r2SCAN+rVV10 run on ScPt3(100)/Ca4P2O(001) interface (remark: this method failed a lab check: work of separation) finished: work of separation = 1.90 J/m²
r²SCAN run on BeNi on amorphous HfO2 (remark: a learned potential made the glass) finished: work function of the parted electrode = 4.24 eV, unrelaxed work of separation = 2.75 J/m²
r²SCAN run on Mo9Ni7P6 (P-1) finished: calculated band gap = 0.00 eV
r2SCAN+rVV10 run on NaHoS2(0001)/rhombohedral Al2O3(0001) interface finished: work of separation = 1.14 J/m², shortest distance across = 2.19 Å, interface dipole = -2.23 eV
r2SCAN+rVV10 run on LiO(0001)/BaCO3(001) interface finished: work of separation = 1.36 J/m², shortest distance across = 1.77 Å, interface dipole = 0.0347 eV
r2SCAN+rVV10 run on NbP(001)/SrO2(001) interface finished: shortest distance across = 1.76 Å, interface dipole = -0.904 eV
r2SCAN+rVV10 run on Mo(110)/ZrN(110) finished: work of separation = 3.87 J/m², work of adhesion (at most twice the metal's surface energy) = 3.87 J/m², contact angle = 81.6 degrees, spacing = 2.14 Å
r2SCAN+rVV10 run on NbRh3(100)/CuAlTe2(001) interface (remark: this method failed a lab check: work of separation) finished: work of separation = 2.42 J/m²
r²SCAN run on CaMg5Zn2 (Immm) finished: net magnetic moment = 0.00 μB per atom
r2SCAN+rVV10 run on SnSe2(0001)/AlAs(111)A interface finished: work of separation = 1.22 J/m², shortest distance across = 2.37 Å, interface dipole = 0.457 eV
r²SCAN run on Y2ZrN3 (C2/m), (131) surface finished: surface energy = 1.28 J/m²
r2SCAN+rVV10 run on LuS(100)/Ga2AsP(100) [zincblende (110)] interface (remark: this method failed a lab check: work of separation) finished: work of separation = 1.48 J/m²